Within HSE06-D3(BJ)//r2SCAN+rVV10, the reaction Mo(C6H6)2 → Mo(C6H6)* + C6H6 on a-SiO<sub>2</sub> with an OH site density of 4.1 sites/nm² (slab cell with a surface area of 1.45 nm²) (remark: r2SCAN+rVV10 missed its lab check on barriers; a lower path may exist; a structure isn't fully relaxed; one patch of a glass that a learned potential made; the products lie above the transition state; the slab has a lower form) is found to have a TS energy relative to separated reactants of 0.67 eV.